crystal & symmetry & case & functional & average surface stress (f$_{xx}$ + f$_{yy}$)/2 (positive in tension) [N/m] \\
\hline
NiB (nickel monoboride) & No. 141 & (001) face, Ni-terminated, with B beneath & r2SCAN & 2.3 \\
(110)-oriented La$_2$Ni$_3$ surface & No. 64 & terminated by half a plane of Ni, with LaNi beneath & r2SCAN & 2.0 \\
(111)-oriented Ni$_2$VAl surface & No. 225 & terminated by half a plane of Al, with Ni beneath & r2SCAN & 2.5 \\
mitscherlichite (K$_2$CuCl$_4$·2H$_2$O) & - & (101) face, H-terminated, with Cl beneath & r2SCAN & 0.4 \\